1. Ti2Ni3Cu3 in R32, (10-10) surface, 5.9 Å thin film: SOGGA work function 4.35 eV